Calculated properties

1T-TiTe2 (P-3m1), +1% biaxial strain in the (0001) plane
functional: PBE+D3(BJ)
lowest zone-center optical phonon frequency (negative if imaginary): 101.7 cm^-1

Mg3SnSe2Te2 (Pmmm)
functional: PET-MAD-S 1.6 (machine-learned potential)
lowest zone-center optical phonon frequency (negative if imaginary): -99.50 cm^-1